Calculated properties

the solution-phase equilibrium C2H4NO2⁻ + [Pt(H2O)4]²⁺ ⇌ [Pt(C2H4NO2)(H2O)2]⁺ + 2 H2O (solvent: water) (ligand, in any protonation state: glycinate) was studied in r2SCAN-D4/SMD//B3LYP-D4 with no outer waters (remark: the same calculation in ωB97M-V/SMD missed its lab check; the method's mean absolute error on like measurements is 8.8 log units), where its log10 of the binding constant at 25 °C equals 32.7.

the reaction [In(H2O)6]³⁺ + C3H4N2 ⇌ [In(C3H4N2)(H2O)5]³⁺ + H2O in aqueous solution (ligand, in any protonation state: pyrazole) was studied in PBE0-D3(BJ)/SMD//B3LYP-D4 with no outer waters (remark: the same calculation in ωB97M-V/SMD missed its lab check; the method's mean absolute error on like measurements is 8.8 log units; a structure keeps a stray imaginary mode), where its log10 of the binding constant at 25 °C equals 3.6.

the aqueous complex-formation reaction Ag(H2O)4⁺ + C6H4N3⁻ = Ag(C6H4N3)(H2O)⁰ + 3 H2O (ligand, in any protonation state: benzotriazole) was studied in ωB97M-V/SMD//B3LYP-D4 with 12 explicit outer waters (remark: this method missed its lab check; the method's mean absolute error on like measurements is 1.8 log units), where its log10 of the binding constant at 25 °C equals 3.0 and its standard Gibbs energy of reaction at 25 °C equals -17.0 kJ/mol.

the solution-phase equilibrium C3H3N2⁻ + [Hg(H2O)6]²⁺ ⇌ [Hg(C3H4N2)(OH)(H2O)]⁺ + 4 H2O (solvent: water) (ligand, in any protonation state: imidazole) was studied in PBE0-D3(BJ)/SMD//B3LYP-D4 with no outer waters (remark: the same calculation in ωB97M-V/SMD missed its lab check; the method's mean absolute error on like measurements is 8.8 log units), where its log10 of the binding constant at 25 °C equals 33.9.

Within ωB97M-V/C-PCM//B3LYP-D4 with no outer waters, the reaction of [FeCl2(H2O)4]⁺ with Cl⁻ in water to give dissolved [FeCl3(H2O)3] and H2O (remark: the same calculation in ωB97M-V/SMD missed its lab check) is found to have a log10 of the binding constant at 25 °C of 9.2.

the reaction [Pd(H2O)4]²⁺ + C3H3N2⁻ ⇌ [Pd(C3H4N2)(OH)(H2O)2]⁺ + H2O in aqueous solution (ligand, in any protonation state: imidazole) was studied in LC-ωPBE-D3(BJ)/SMD//B3LYP-D4 with no outer waters (remark: the same calculation in ωB97M-V/SMD missed its lab check; the method's mean absolute error on like measurements is 8.8 log units), where its log10 of the binding constant at 25 °C equals 33.2.

Within PBE0-D3(BJ)/SMD//B3LYP-D4 with no outer waters, the displacement of 2 H2O from aqueous [Ni(C6H4O2)(H2O)4] by C6H4O2²⁻ to form [Ni(C6H4O2)2(H2O)2]²⁻ (ligand, in any protonation state: catecholate) (remark: the same calculation in ωB97M-V/SMD missed its lab check; the method's mean absolute error on like measurements is 8.8 log units; a structure keeps a stray imaginary mode) is found to have a log10 of the binding constant at 25 °C of 15.8.

the anation of [Bi(H2O)8]³⁺ by H3SiO4⁻ in aqueous medium to yield [Bi(H3SiO4)(H2O)7]²⁺ and H2O (ligand, in any protonation state: silicate) was studied in r2SCAN-D4/SMD//B3LYP-D4 with no outer waters (remark: the same calculation in ωB97M-V/SMD missed its lab check; the method's mean absolute error on like measurements is 8.8 log units), where its log10 of the binding constant at 25 °C equals 16.6.

aqueous complex formation ([Zn(H2O)6]^2+ + C4H5NO4^2- = [Zn(C4H5NO4)(H2O)3] + 3 H2O) (ligand, in any protonation state: iminodiacetate) was studied in LC-ωPBE-D3(BJ)/SMD//B3LYP-D4 with no outer waters (remark: the same calculation in ωB97M-V/SMD missed its lab check; the method's mean absolute error on like measurements is 8.8 log units), where its log10 of the binding constant at 25 °C equals 21.6.

the anation of [Fe(H2O)6]³⁺ by CN⁻ in aqueous medium to yield [Fe(CN)(H2O)5]²⁺ and H2O (ligand, in any protonation state: cyanide) was studied in PBE0-D3(BJ)/SMD//B3LYP-D4 with 12 explicit outer waters (remark: the same calculation in ωB97M-V/SMD missed its lab check; the method's mean absolute error on like measurements is 2.2 log units; a structure keeps a stray imaginary mode), where its log10 of the binding constant at 25 °C equals 7.0.

[Fe(H2O)6]³⁺(aq) + C2O4²⁻(aq) ⇌ [Fe(C2O4)(H2O)4]⁺(aq) + 2 H2O (ligand, in any protonation state: oxalate) was studied in r2SCAN-D4/SMD//B3LYP-D4 with 12 explicit outer waters (remark: the same calculation in ωB97M-V/SMD missed its lab check; the method's mean absolute error on like measurements is 1.9 log units), where its log10 of the binding constant at 25 °C equals 11.6.

the reaction of [Ni(H2O)6]²⁺ with CH4N2S in water to give [Ni(CH4N2S)(H2O)5]²⁺ and H2O (ligand, in any protonation state: thiourea) was studied in LC-ωPBE-D3(BJ)/SMD//B3LYP-D4 with no outer waters (remark: the same calculation in ωB97M-V/SMD missed its lab check; the method's mean absolute error on like measurements is 8.8 log units), where its log10 of the binding constant at 25 °C equals 2.5.

Within ωB97M-V/SMD//B3LYP-D4 with no outer waters, the solution-phase equilibrium C4H4O5²⁻ + [Zn(H2O)6]²⁺ ⇌ [Zn(C4H4O5)(H2O)5]⁰ + H2O (solvent: water) (ligand, in any protonation state: L-malate) (remark: this method missed its lab check; the method's mean absolute error on like measurements is 8.1 log units) is found to have a log10 of the binding constant at 25 °C of 11.0 and a standard Gibbs energy of reaction at 25 °C of -62.7 kJ/mol.

Within ωB97M-V/SMD//B3LYP-D4 with no outer waters, the aqueous complexation of [Cu(H2O)4]⁺ by C2H2O2S²⁻ yielding [Cu(C2H2O2S)(H2O)2]⁻ + 2 H2O (ligand, in any protonation state: thioglycolate) (remark: this method missed its lab check; the method's mean absolute error on like measurements is 8.1 log units) is found to have a log10 of the binding constant at 25 °C of 21.2 and a standard Gibbs energy of reaction at 25 °C of -121.2 kJ/mol.

Within ωB97M-V/SMD//B3LYP-D4 with 12 explicit outer waters plus a DLPNO-CCSD(T) correction found without them, aqueous complex formation ([Zn(H2O)6]^2+ + C3H2O4^2- = [Zn(C3H2O4)(H2O)4] + 2 H2O) (ligand, in any protonation state: malonate) (remark: the same calculation in ωB97M-V/SMD missed its lab check; the method's mean absolute error on like measurements is 2.3 log units) is found to have a log10 of the binding constant at 25 °C of 7.2.

the aqueous-phase conversion of [Ga(H2O)6]³⁺ to [Ga(C2H6O2)(H2O)4]³⁺ by uptake of neutral C2H6O2 and loss of 2 H2O (ligand, in any protonation state: ethylene glycol) was studied in ωB97M-V/SMD//B3LYP-D4 with 12 explicit outer waters plus a DLPNO-CCSD(T) correction found without them (remark: the same calculation in ωB97M-V/SMD missed its lab check; the method's mean absolute error on like measurements is 2.3 log units), where its log10 of the binding constant at 25 °C equals -0.2.

the substitution equilibrium [Mn(H2O)6]³⁺ + F⁻ ⇄ [MnF(H2O)5]²⁺ + H2O in aqueous medium was studied in PBE0-D3(BJ)/SMD//B3LYP-D4 with 12 explicit outer waters (remark: the same calculation in ωB97M-V/SMD missed its lab check; the method's mean absolute error on like measurements is 2.2 log units), where its log10 of the binding constant at 25 °C equals 5.4.

Within ωB97M-V/SMD//B3LYP-D4 with 12 explicit outer waters, the aqueous equilibrium [Hf(H2O)8]⁴⁺ + Cl⁻ ⇌ [HfCl(H2O)7]³⁺ + H2O (remark: this method missed its lab check; the method's mean absolute error on like measurements is 1.8 log units) is found to have a log10 of the binding constant at 25 °C of -6.3 and a standard Gibbs energy of reaction at 25 °C of 36.2 kJ/mol.

Within PBE0-D3(BJ)/SMD//B3LYP-D4 with no outer waters, the aqueous equilibrium [Ca(H2O)9]²⁺ + C6H5O7³⁻ ⇌ [Ca(C6H5O7)(H2O)5]⁻ + 4 H2O (ligand, in any protonation state: citrate) (remark: the same calculation in ωB97M-V/SMD missed its lab check; the method's mean absolute error on like measurements is 8.8 log units) is found to have a log10 of the binding constant at 25 °C of 17.8.

Within DLPNO-CCSD(T)/CBS//B3LYP-D4 plus ωB97M-V/SMD solvation with no outer waters, the reaction [Ga(H2O)6]³⁺ + C5H5N ⇌ [Ga(C5H5N)(H2O)5]³⁺ + H2O in aqueous solution (ligand, in any protonation state: pyridine) (remark: the same calculation in ωB97M-V/SMD missed its lab check; the method's mean absolute error on like measurements is 9.5 log units) is found to have a log10 of the binding constant at 25 °C of 3.8.

[FeF3(H2O)3] + F⁻ = [FeF4(H2O)2]⁻ + H2O in water was studied in LC-ωPBE-D3(BJ)/SMD//B3LYP-D4 with no outer waters (remark: the same calculation in ωB97M-V/SMD missed its lab check; the method's mean absolute error on like measurements is 8.8 log units), where its log10 of the binding constant at 25 °C equals 15.0.

the aqueous equilibrium [Sn(H2O)5]²⁺ + SO4²⁻ ⇌ [Sn(SO4)(H2O)3] + 2 H2O (ligand, in any protonation state: sulfate) was studied in DLPNO-CCSD(T)/CBS//B3LYP-D4 plus ωB97M-V/SMD solvation with no outer waters (remark: the same calculation in ωB97M-V/SMD missed its lab check; the method's mean absolute error on like measurements is 9.5 log units), where its log10 of the binding constant at 25 °C equals 16.7.

the formation of [Ga(H2PO4)(OH)(H2O)4]⁺ and H2O from [Ga(H2O)6]³⁺ and HPO4²⁻ in aqueous solution (ligand, in any protonation state: phosphate) was studied in ωB97M-V/SMD//B3LYP-D4 with no outer waters (remark: this method missed its lab check; the method's mean absolute error on like measurements is 8.1 log units), where its log10 of the binding constant at 25 °C equals 24.4 and its standard Gibbs energy of reaction at 25 °C equals -139.1 kJ/mol.

[SbCl5(H2O)] + Cl⁻ = [SbCl6]⁻ + H2O in water was studied in PBE0-D3(BJ)/SMD//B3LYP-D4 with no outer waters (remark: the same calculation in ωB97M-V/SMD missed its lab check; the method's mean absolute error on like measurements is 8.8 log units), where its log10 of the binding constant at 25 °C equals 15.5.